First-principles data

At the r2SCAN level, the (11-20) facet of WTaN2 (P-6m2, No. 187) (film thickness 4.3 Å) shows a DOS near EF (about ±0.2 eV) of 0.687 states/eV per atom.